First-principles data

Ga$_{6}$O in R$\bar{3}$m, #166
functional: MACE-MPA-0 (machine-learned potential)
bulk modulus K: 41 GPa

Zn$_{7}$S$_{6}$Se in Imm2, #44
functional: Stillinger-Weber (force field)
bulk modulus K: 80 GPa

B2 AlPd
functional: r2SCAN
bulk modulus K: 173 GPa

TiPbSr$_{2}$O$_{6}$ in P4/mmm, #123
functional: SevenNet-0 (machine-learned potential)
bulk modulus K: 130 GPa

TiWS$_{2}$Se$_{2}$ in P3m1, #156
functional: rev-vdW-DF2
bulk modulus K: 49 GPa

Al$_{4}$AgMn in I4/mmm, #139
functional: SevenNet-0 (machine-learned potential)
bulk modulus K: 119 GPa

Al$_{2}$Ir in P4/mmm, #123
functional: PBEsol
bulk modulus K: 156 GPa

MoW$_{2}$TaN$_{4}$ in P$\bar{3}$m1, #164
functional: MACE-MPA-0 (machine-learned potential)
bulk modulus K: 423 GPa

Ru2CoNiSi8 in R-3m
functional: SevenNet-0 (machine-learned potential)
bulk modulus K: 149 GPa

layered hexagonal AlN
functional: PET-OMat-S (machine-learned potential)
bulk modulus K: 200 GPa
experiment: AlN (wurtzite, P63mc): bulk modulus = 208 GPa

ordered Sn$_{0.25}$Si$_{0.75}$O$_{2}$ in P2/m, #10
functional: r2SCAN
bulk modulus K: 282 GPa

ordered InP$_{0.25}$As$_{0.5}$Sb$_{0.25}$ in R3m, #160
functional: SevenNet-l3i5 (machine-learned potential)
bulk modulus K: 44 GPa

V$_{3}$NbSi$_{4}$ in Pmmm, #47
functional: PET-OMat-S (machine-learned potential)
bulk modulus K: 167 GPa

Hg2AsCl in R3m
functional: LDA
bulk modulus K: 39 GPa

ordered InP$_{0.4}$As$_{0.6}$ in Imm2, #44
functional: GFN1-xTB (tight binding)
bulk modulus K: 58 GPa

PbFCl-type LaOI in P4/nmm, #129
functional: PET-OMat-S+D3(BJ) (machine-learned potential)
remark: doubtful: it relaxed to a cell whose proportions differ from the given one's by over 8%
bulk modulus K: 30 GPa

CrBeN$_{2}$ in P6$_{3}$/mmc, #194
functional: MACE-MPA-0 (machine-learned potential)
bulk modulus K: 278 GPa

alpha-quartz GeO2 in P3221
functional: MACE-MPA-0 (machine-learned potential)
bulk modulus K: 41 GPa
experiment: bulk modulus = 35 GPa (quartz)

TlKMnF4 in I4mm
functional: CHGNet 0.3.0+D3(BJ) (machine-learned potential)
bulk modulus K: 43 GPa

PbSiGe$_{2}$ in P$\bar{4}$m2, #115
functional: PET-OMat-S (machine-learned potential)
bulk modulus K: 48 GPa

B2 RuTi in Pm-3m
functional: PBEsol
bulk modulus K: 234 GPa

PbGe3Se2Te2 in C2/m
functional: MACE-MPA-0 (machine-learned potential)
bulk modulus K: 37 GPa

MnTaP in P4/nmm, #129
functional: PET-OMat-S (machine-learned potential)
bulk modulus K: 216 GPa

ordered ZnSe$_{0.5}$Te$_{0.5}$ in P3m1, #156
functional: PET-OMat-S+D3(BJ) (machine-learned potential)
bulk modulus K: 54 GPa